Cu1 Ga1 Hg2 S4 in Ama2; r2SCAN0 (remark: doubtful: it includes the strain energy of another functional's geometry); energy relative to the ordered I-4 structure: 12.31 meV atom⁻¹
BeHgPbSe4 in Ama2; optB86b-vdW (remark: doubtful: it includes the strain energy of another functional's geometry); energy relative to the ordered I-4 structure: 32.23 meV atom⁻¹
Ga1 In1 Li1 Na1 S4 in P1; DFT-r2SCAN (remark: doubtful: it includes the strain energy of another functional's geometry); energy relative to the ordered I-4 structure: 74.30 meV atom⁻¹
Ge1 Si6 Sn1 in P1; GFN1-xTB (tight binding); energy relative to the ordered I-4 structure: 10.56 meV atom⁻¹
Ag2 As1 In1 S4 in Aem2; DFT-r2SCAN (remark: doubtful: the cells may differ in a second way, such as a distortion that only some of them made, so their differences needn't come from the stated change); energy relative to the ordered I-4 structure: -50.60 meV atom⁻¹
Cd1 Hg1 S4 Zn2 in Fmm2; N12; energy relative to the ordered I-4 structure: 10.75 meV atom⁻¹
Ag1 Au1 Ga2 Se4 in Aem2; DFT-PBEsol; energy relative to the ordered I-4 structure: 36.24 meV atom⁻¹
As4 Be2 Ge1 Si1 in Fmm2; PET-OMAD-S (machine-learned potential); energy relative to the ordered I-4 structure: 1.714 meV atom⁻¹
BeAg2GeSe4 in Aem2; PBEsol+D3(BJ) (remark: doubtful: it includes the strain energy of another functional's geometry); energy relative to the ordered I-4 structure: 72.97 meV atom⁻¹
Ag2 As1 Cu1 Se4 in Ama2; DFT (LDA) (remark: doubtful: it includes the strain energy of another functional's geometry); energy relative to the ordered I-4 structure: 46.68 meV atom⁻¹
AgAlGeS4 in C2; PBE0 (remark: doubtful: it includes the strain energy of another functional's geometry); energy relative to the ordered I-4 structure: 54.13 meV atom⁻¹
Ag3 Al2 In1 Se6 in I212121; HSEsol (remark: doubtful: it includes the strain energy of another functional's geometry); energy relative to the ordered I-4 structure: 0.692 meV atom⁻¹